{"formula": "Ga4CO4", "sg": "#82", "xc": "r2SCAN meta-GGA", "volume [Å³ per atom]": 12.9}
{"formula": "Mg3NSb", "sg": "#221", "case": "+1.6% equibiaxial strain in (001)", "xc": "r2SCAN meta-GGA", "volume [Å³ per atom]": 16.7}
{"formula": "RuAl2", "sg": "Fm-3m", "xc": "HSE06 hybrid DFT", "volume [Å³ per atom]": 16.3}
{"formula": "SrSbS2Cl", "sg": "#12", "xc": "DFT (PBEsol)", "volume [Å³ per atom]": 27.8}